Simulation summary

Cu₂Sr₂O₅ (space group Pbam, no. 55), uniaxial strain ε = +2.4% along [100] by MVS => electronic DOS in a window of about ±0.4 eV centered on the Fermi energy 0.615 states/eV per atom
CrRh3 (space group Pm-3m), +3.6% uniaxial strain along [111] by DFT-r2SCAN => net magnetic moment μ 0.44 μB/atom